Calculated properties

| Formula | Space group | System | Functional | Result |
|---|---|---|---|---|
| ordered Ga0.75Al0.25N | P63mc | - | r2SCAN | formation enthalpy -0.90 eV/atom |
| InGa12AlN14 | Pmm2 | temperature: 300, bands: hse06, carriers: holes, doping: 19 | r²SCAN's bands fitted to HSE06's (with spin-orbit coupling) | band gap used in the calculation (HSE06 with spin-orbit coupling) 2.54 eV |